| crystal | space group | case | theory | computed band gap [eV] |
|---|---|---|---|---|
| SrPdF6 | Fm-3m | on the lattice of CaPdF6 | DD-RSH-CAM | 9.25 |